Simulation summary

At the r2SCAN level, Hf5Ti2C7 (P-1) shows a length of lattice vector a of 3.226 Å, a b-axis lattice constant of 7.218 Å and a unit-cell parameter c of 7.891 Å. At the r2SCAN level, the (001) surface plane of orthorhombic lanthanum gold sulfide (LaAuS₂) (Pmma) (11.5 Å slab) shows an E_surf of 0.32 J m-2. According to LDA, the (111) surface plane of cubic scandium nickel boride (Sc₂Ni₆B) (Fm3̄m) (4.3 Å slab) has a work function φ of 4.42 eV. According to HSE06, the (112̄0) surface plane of rhombohedral LaOH (R3̄m) (6.0 Å slab) has an E_surf of 0.87 J m-2.